4H-silicon carbide (#186), carbon–silicon divacancy, 4H polytype, charge 0, spin 1, on the hexagonal site of Si and the quasi-cubic site of C, about Cs symmetry, nucleus: Si with 4 C at 1.83 to 1.91 Å, 1.83 Å from the atom with the most spin, mean of 2 alike, the 3rd highest in isotropic coupling's size of 3 such by HSE06 (remark: the ground state is unsure; the isotropic part lacks core polarization) -> ²⁹Si A-tensor principal component of least magnitude 8.20 MHz, median-magnitude eigenvalue of A(²⁹Si) 9.49 MHz, silicon-29 hyperfine interaction along the principal axis of strongest coupling 10.2 MHz
elementary step Al(CH<sub>3</sub>)<sub>2</sub>BrCl* + TaBr<sub>4</sub>* → Ta(CH<sub>3</sub>)Br<sub>4</sub>* + Al(CH<sub>3</sub>)BrCl* on Al-terminated Al<sub>3</sub>Ta(110) by r²SCAN+rVV10//rev-vdW-DF2 (remark: the same calculation in rev-vdW-DF2 missed its lab check; only an estimate, as no saddle converged) -> reaction barrier referenced to the separately adsorbed reactants 1.92 eV